First-principles data

Q: What does PBEsol give for the band of the scissor of SiH2 bonded to two Ge (one mode per cell) at the reacting site after the step SiH2(g) → SiH2* (at neighbouring atoms of two dimers in one row (bare Ge and bare Ge)) on clean Si(001)-2×1 (2.4 nm² cell) (remark: not checked against measurements; the product may have lower forms; rough, from few k-points)?
A: The infrared intensity (per cell, summed over both in-plane directions) is 170 km/mol.

Task: estimate the PBEsol result for the band of the wag of CH2 bonded to C and Si (one mode per cell) at the reacting site after the step O-H* + Si(nPr)Cl3 → O-Si(nPr)Cl2* + HCl on a-SiO₂ with 4.1 surface OH sites per nm² (1.5 nm² cell) (remark: not checked against measurements; one small patch, and a learned potential made the glass; the product may have lower forms; rough, from few k-points).
Answer: infrared intensity (per cell, summed over both in-plane directions) 22 km/mol